DFT results

NaCl-type CaO with 8 Sr substituted for Ca per 16 formula units, one quasi-random cell, stress-free, space group P1, pseudocubic axes a ≤ b ≤ c
functional: r²SCAN+rVV10
remark: not checked against measurements; includes local shifts around the defects
mean polar displacement of Ca along a: 0.001 Å
mean polar displacement of Ca along b: 0.000 Å
mean polar displacement of Ca along c: 0.000 Å
ionic polarization from formal charges: 0.1 μC/cm²